r²SCAN+rVV10 gives Cu2SiS3 (space group Cmc21) a calculated density of 4.03 g/cc, an energy relative to competing phases of 6 meV atom⁻¹ and an atomization energy per atom of 4.27 eV/atom. Measurements on Cu2SiS3 (Cmc21) find a density of 3.81 g/cm³ (high-temperature form).
r2SCAN predicts that the CaLuSi2(10-2) surface (space group P21/m) has a work function φ of 3.50 eV.
r2SCAN gives SrMg2AlN3 (space group Pbca) a V/N of 13.1 Å³/atom.
HSE06 gives RhSi (space group Pnma) a theoretical electronic band gap of 0.00 eV.
r2SCAN predicts that FeTiN2 (space group P4/nmm) has a formation energy from the elements of -0.99 eV/atom.
r2SCAN predicts that the BiBO3(100) surface (space group P21/c) has an ionisation energy of 5.95 eV.
r2SCAN predicts that CsNb2O4 (space group P4/mmm) has a V/N of 13.7 Å³/atom.
r2SCAN predicts that Cd3Be12PoTe14 (space group Imm2) has a V/N of 25.0 Å³/atom.
r2SCAN predicts that MgSc8SiS10 (space group P-1) has an incompressibility of 76 GPa.
the study of adsorption in HSE06 (starting from r²SCAN's structures) predicts that the 3C-SiC(110) surface (space group F-43m) (slab: large) (remark: at this coverage) has an E_ads(H) from HSE06 of -1.07 eV.
r2SCAN predicts that the (10-14) surface of Ti3VO6 (space group R-3) has a work function φ of 3.12 eV.
r²SCAN+rVV10 predicts that Ga2AlGe3As3O18 (space group P312) has a calculated density of 5.97 g/cc and an atomization energy per atom of 4.90 eV/atom.
r²SCAN+rVV10 predicts that V3Te2Br4 (space group P-3m1) has a V/N of 25.5 Å³/atom.
r2SCAN predicts that the Sn4SbTe2(0001) surface (space group R-3m) has a work function φ of 5.22 eV.
r2SCAN predicts that K2Si2O5 (space group Cmme) has a calculated density of 2.31 g/cc, an energy relative to competing phases of 29 meV atom⁻¹ and an atomization energy per atom of 5.51 eV/atom. Experiment gives K2Si2O5 (phase not stated) a density of 2.5 g/cm³.
PBEsol predicts that C49 HfSi2 (space group Cmcm) has a theoretical electronic band gap of 0.00 eV. In the lab, it shows a band gap of 0 eV (metallic, no gap).
r²SCAN+rVV10 gives CsRbAg (space group R3m) a formation energy from the elements of 0.17 eV/atom.
r2SCAN predicts that BiCu3Al4O12 (space group Im-3) has a V/N of 9.2 Å³/atom.
r2SCAN predicts that CaY2ThC5 (space group P2/m) has a formation energy from the elements of -0.35 eV/atom.
r²SCAN+rVV10 predicts that SrPdO3 (space group Pnma) has a Wulff-shape surface energy Σγ_hkl A_hkl/ΣA_hkl of 1.00 J m-2, a surface area fraction of the dominant form on the equilibrium crystal shape of 54 %, a degree of flatness of the equilibrium particle shape of 1.14, an elongation of the Wulff shape of 2.59, a sphericity of the Wulff shape of 0.82 and an energy of formation of a 5 nm nanocrystal of -1.570 eV/atom.
HSE06 gives SrAl4O6 (space group P-31c) a theoretical electronic band gap of 4.06 eV.
r2SCAN gives TaRh4Zn2 (space group Cmmm) an elastic shear modulus of 106 GPa and an elastic modulus (E) of 269 GPa.
r2SCAN predicts that MoGeSi (space group P4/nmm) has an incompressibility of 185 GPa.
r²SCAN+U predicts that Li2MnHfO4 (space group I-4m2) has a largest local moment of 4.14 μ_B, a saturation magnetic polarisation Js of 0.00 T and a magnetic energy difference ΔE = E_other − EFM (lowest-energy other order) of -47 meV per magnetic atom.
r2SCAN predicts that the Rh3In6Te(011) surface (space group Fmm2) has a surface energy γ of 0.92 J m-2.
r2SCAN gives a neutral vacancy on the O sublattice in Hf4SbO6(AsO4)3 (space group Cm) a total magnetic moment change ΔM upon vacancy formation of 0.00 μ_B.
r2SCAN predicts that LiCu2BeAlTe4 (space group Pnma) has a formation energy from the elements of -0.44 eV/atom.
r2SCAN gives Ni2GeTe (space group R3m) a calculated density of 7.72 g/cc, an energy relative to competing phases of 37 meV atom⁻¹, an atomization energy per atom of 4.08 eV/atom and a DOS at EF of 0.47 per eV per atom.
r2SCAN predicts that Ti3Cd2B4 (space group P-3m1) has an elastic shear modulus of 83 GPa and an elastic modulus (E) of 210 GPa.
r2SCAN predicts that B-Ta2O5 (space group C2/c) has a formation energy from the elements of -3.10 eV/atom. In experiments on Ta2O5 (β), the formation enthalpy is -489 kcal/mol (powder, 298.15 K, combustion bomb calorimetry).
r2SCAN predicts that AgHF2 (space group P-6m2) has a calculated density of 4.66 g/cc, an energy relative to competing phases of 44 meV atom⁻¹ and an atomization energy per atom of 3.13 eV/atom.
r2SCAN gives the (211) surface of pyrochlore La2Hf2O7 (space group Fd-3m) a surface energy γ of 1.85 J m-2.